Zr$_{5}$AlSb$_{3}$ [P6$_{3}$/mcm] by r²SCAN -> E$_{form}$ -0.80 eV/atom
c-BP by the study of doping limits (r2SCAN, against HSE06's band edges) -> depth of the n-type pinning level below the bottom of the conduction band -1.01 eV, p-type Fermi-level pinning energy above the valence-band maximum -0.94 eV
HgCdSeS [R3m], Va$_{\mathrm{Hg}}$ defect by the study of a defect in DD-RSH-CAM (with r2SCAN+rVV10's lattice and size correction) -> DD-RSH-CAM donor ionization energy 0.48 eV, defect acceptor level above the VBM (DD-RSH-CAM) 0.64 eV, distance of the deepest charge transition level from the closer band edge, calculated with DD-RSH-CAM 0.45 eV
La$_{12}$Sn$_{5}$Se$_{28}$ [P1] by r2SCAN+rVV10 -> shear modulus of elasticity 22 GPa, modulus of elasticity 59 GPa
La$_{3}$IrCu$_{5}$(0001) surface [P$\bar{6}$m2] by r²SCAN -> γ$_{surf}$ 0.98 J/m²
AgIn15As16 [I-43m] by r2SCAN+rVV10 -> incompressibility 60 GPa
CaLu$_{2}$O$_{4}$ [Cmcm] by r²SCAN -> shear modulus of elasticity 70 GPa, modulus of elasticity 180 GPa
Ba$_{24}$PoTe$_{15}$O$_{72}$ [P3m1] by r²SCAN -> total magnetic moment per atom 0.00 μB per atom
SnBr$_{2}$F$_{2}$ [C2/c] by r2SCAN+rVV10 -> V/N 24.2 Å^3/atom
LiMgCuAl [F$\bar{4}$3m] by GGA-PBEsol -> incompressibility 70 GPa
CuTa$_{3}$O$_{8}$ [P2$_{1}$/c] by r²SCAN -> minimum swap energy ΔE$_{swap}$ over pairs of unlike atoms 1.59 eV
CeIr3B2 [P6/mmm], (10-11) surface by r²SCAN -> E$_{ads}$ of H$_{2}$O (r2SCAN) -0.97 eV, E$_{ads}$ of NH$_{3}$ (r2SCAN) -1.24 eV, H$_{2}$O adsorption energy minus NH$_{3}$ adsorption energy with the r2SCAN meta-GGA functional 0.274 eV
MgInGaTe$_{4}$(100) surface [I$\bar{4}$] by r2SCAN+rVV10 (remark: about 0.5 eV less on a face of like energy) -> χ (semilocal DFT) 4.39 eV, semi-local DFT ionization potential (IP) 6.00 eV
LaPdIn$_{2}$(170) surface [Cmcm] by r²SCAN -> WF 3.29 eV
Sr$_{24}$Sb$_{8}$(BTeO$_{2}$)(BO$_{3}$)$_{7}$ [Amm2] by r2SCANh -> V/N 21.9 Å^3/atom
Ag$_{2}$CdSiSeS$_{3}$(010) surface [Cm] by the study of adsorption in HSE06+D4 (starting from r2SCAN's structures) -> ΔE_H* (HSE06+D4) 1.05 eV